- GaAl3N4 in P3m1, trigonal, neutral V_Al center (site 1 of 3), relative to the pure elements, supercell of 32 atoms: PBE+D3(BJ) (remark: doubtful: it includes the strain energy of another functional's geometry) formation energy 9.40 eV
- SnO in Pmn2_1, orthorhombic, 2D slab, 1L nanosheet: PBE+D3(BJ) cleavage energy 0.39 J/m2
- corundum-type In2O3 in R-3c, rhombohedral, (0001) slab, film 9.7 angstroms in thickness: PBEsol ionization potential (IP) 6.62 eV; vs expt.: In2O3 (Ia-3): ionisation energy 8.15 eV
- IrPtGeSi in P2_1/m, monoclinic, (010) slab, film 5.5 angstroms in thickness: PBE average nearest-neighbour interatomic distance 2.400 Å, slab thickness d between the centres of the outermost atoms 3.728 Å, separation of the closest pair of atoms 2.357 Å
- SrF2 in Pnma, (001) surface, 7.4 Å film: PBE0@PBE calculated min. direct gap 9.046 eV
- zinc blende TiC, (110) slab, film 8.4 angstroms in thickness: PBE (remark: doubtful: the gap is so narrow that the bands may be crossed or inverted) calculated electronic band gap 0.11 eV
- Cd3ZnSe4 in P3m1, Al substituting for Cd (site 1 of 3), 16.7% Al: PBEsol unit cell dimension a 4.227 Å, lattice parameter c 13.68 Å, average distance from the dopant site to its 4 nearest neighbors 2.498 Å, atomic volume change ΔΩ/Ω0 -1.135 %
- Hf2TiCN2 in P3m1, trigonal, Zr_Hf center (site 3 of 4), 8.33% Zr-doped: PBE D(E) averaged from about 0.4 eV below to about 0.4 eV above EF 0.290 states/eV per atom